DFT results

Crystal	Space group	System	Method	Remark	Result
Sr3SiO	Pm-3m	on the lattice of Ca3SiO	DFT-LDA	-	average DOS within approximately ±0.2 eV of the Fermi level 0.047 states/eV per atom
rhombohedral ordered Sn0.6Si0.4	R-3m, #166	-1% biaxial strain in the (0001) plane	GFN1-xTB (tight binding)	-	E_strain 1.645 meV per atom; mean biaxial stress (tension positive) -0.853 GPa
orthorhombic Cu2Ga2SeTe3	Amm2, #38	-	r2SCAN meta-GGA	-	ΔH_f -0.3 eV per atom
orthorhombic ZrNiSi3	Cmmm, #65	-	DFT-LDA	doubtful: it includes the strain energy of another functional's geometry	ΔH_f -0.7 eV per atom
Zr2Sn2S7Se	P3m1	-	r2SCAN+rVV10	-	calculated bandgap 1.0 eV
ZrTiVS6	Cm	on the lattice of ZrTiVSe6	r2SCAN+D3(BJ)	-	magnetic moment per atom 0.1 μ_B/atom
ScZrBi	I4/mmm	-1.5% biaxial strain in the (110) plane	DFT (PBEsol)	-	average DOS within approximately ±0.2 eV of the Fermi level 0.996 states/eV per atom; E_strain 6.430 meV per atom; mean biaxial stress (tension positive) -2.933 GPa
Cd2Hg3S2Te3	Imm2	-	HSE06 hybrid DFT	doubtful: it includes the strain energy of another functional's geometry	ΔH_f -0.2 eV per atom
hexagonal TiW2CrN4	P-6m2, #187	-	v2-sregTM	doubtful	degree of spin polarisation around E_F 58.33 %; largest single-site spin moment (m_max) 1.707 μB
rhombohedral CsIrF6	R-3m, #166	+1.5% uniaxial strain along [0001]	r2SCAN meta-GGA	doubtful: the average over energy may be far from the value at the Fermi level itself, and can even change the other way	average DOS within approximately ±0.2 eV of the Fermi level 0.982 states/eV per atom
trigonal HfPtSe2Te2	P-3m1, #164	-	HSE12	-	calculated bandgap 0.0 eV
NaLi2Ba3SbBi2	Amm2	-	DFT (PBEsol)	-	lattice parameter a 5.009 Å; cell length b 14.10 Å; c 8.416 Å; crystallographic density D_x 5.525 g/cm3; ⟨d_NN⟩ 3.255 Å